Simulation summary

## Hf8In4N5 in P-6m2, hexagonal
r²SCAN results
ρ: 11.89 g/cc
formation energy with respect to competing phases: 39 meV/atom
E_coh: 6.19 eV atom⁻¹
N(EF): 0.23 per eV per atom

## Ni5MnO6 in C2/m, monoclinic
r2SCAN+U results
remark: the magnetic order is undecided
largest local moment: 4.18 μB
volume magnetization μ0M: 0.00 T
E(lowest non-FM order) − E(FM): -97 meV per magnetic atom

## CaNi2Si2 in I4/mmm
r²SCAN results
net magnetization: 0.00 μB per atom

## GaAl2Sb3 in I-4m2
r²SCAN results
hydrogenic donor ionization energy ED: 9.9 meV
hydrogenic donor radius: 56.2 Å
static dielectric constant for point-charge screening: 13.0

## ordered CdSe0.8S0.2 in P3m1, trigonal, interstitial Ag atom
r2SCAN+rVV10 results
remark: may include the filling of a band
Eb of one added Ag atom: -1.66 eV

## K2Cu2TiS4 in P4_2/mcm, tetragonal
r²SCAN results
K0: 37 GPa

## Sc2Os in I4/mmm, tetragonal
r2SCAN, at 300 K with vibrations results
mean atomic volume at T = 300 K (r²SCAN, lattice vibrations included): 20.36 Å^3/atom

## Y7Bi3O10Cl10 in Pm, monoclinic
PBE0 results
calculated minimum direct band gap: 5.56 eV
ρ: 4.99 g/cc

## Ca2Pd6Si in R-3m, rhombohedral
RPBE results
remark: relaxed again to a volume 12% larger than its try's
E_ads of CO (RPBE): -1.21 eV
RPBE adsorption energy of O relative to that of CO: 1.77 eV

## chromium dinitride(10-12) surface in P6_3/mmc, hexagonal, spin-restricted
r²SCAN results
work function: 4.36 eV

## CsSc2ZrTe2(001) surface in P4/mmm, tetragonal, alternative termination
GGA-PBEsol results
γ_surf: 0.50 J/m^2

## Hf19C11P5S4(0001) surface in P3m1, trigonal
r²SCAN results
γ_surf: 0.04 J/m^2

## Ba2NbSi2 in Ibam
r2SCAN+rVV10 results
elastic shear modulus: 17 GPa
elastic modulus (E): 44 GPa

## BaLa2O4(0001) surface in R-3m, rhombohedral
r2SCAN+rVV10 results
γ_surf: 0.96 J/m^2

## niobium oxide phosphate in Pna2_1, orthorhombic
r²SCAN results
formation energy: -2.69 eV atom⁻¹

## MoTeO6 in Pc, monoclinic
r2SCAN+U results
cell volume per atom: 12.1 Å^3/atom

## protactinium mononitride in Fm-3m, cubic
r²SCAN results
net magnetization: 0.00 μB per atom

## AgZn2AlO4(120) surface in Pmn2_1, orthorhombic
r²SCAN results
γ_surf: 0.92 J/m^2

## TaBe in Fd-3m, cubic
r²SCAN results
net magnetization: 0.00 μB per atom

## CsLiPt8Cd2In13 in P4/nmm, tetragonal
r2SCAN+rVV10 results
elastic shear modulus: 27 GPa
elastic modulus (E): 73 GPa

## Zn15Sn2Ge15As32 in P-4
HSE results
calculated band gap Eg: 0.00 eV

## Ba4Sr4Y4Al3SiO17N2F in Cm, monoclinic, site: Y2
an estimate of Ce³⁺'s light (r2SCAN+U ΔSCF and a learned potential's force constants, scaled to measurement) results
predicted energy of the 5d–4f luminescence of Ce³⁺: 1.90 eV

## SnMoO4F2 in P-1, triclinic
r2SCAN+rVV10 results
ρ: 5.03 g/cc
formation energy with respect to competing phases: 28 meV/atom
E_coh: 5.03 eV atom⁻¹

## BaCuSi(201) surface in P2_13, cubic
r²SCAN results
γ_surf: 0.70 J/m^2

## Cr8Mn in I4/mmm, tetragonal
r²SCAN results
K0: 82 GPa

## Pb2ZrO4(100) surface in P4_2/mbc, tetragonal
r²SCAN results
γ_surf: 0.37 J/m^2

## Zr24AsO47 in P1, triclinic
GGA-PBEsol results
ρ: 5.94 g/cc
formation energy with respect to competing phases: 57 meV/atom

## NaSr6Ni4O15 in R32, rhombohedral
r²SCAN results
net magnetization: 0.04 μB per atom

## Fe2Ga5N7(101) surface in Imm2, orthorhombic
r²SCAN results
remark: may be polar
γ_surf: 2.21 J/m^2

## Hg36O35(O3) in P1, triclinic
HSE results
calculated minimum direct band gap: 2.97 eV
calculated band gap including spin-orbit coupling: 2.92 eV
ρ: 9.51 g/cc
formation energy with respect to competing phases: 29 meV/atom

## Ba2Sr3BiCuTi5O18 in P3, trigonal
r²SCAN results
cell volume per atom: 12.2 Å^3/atom

## Ge7V3O20 in Cmmm, orthorhombic
r2SCAN+U results
elastic shear modulus: 147 GPa
elastic modulus (E): 371 GPa